Pd5Hg [C2/m] by LDA -> formation energy per atom -0.1 eV per atom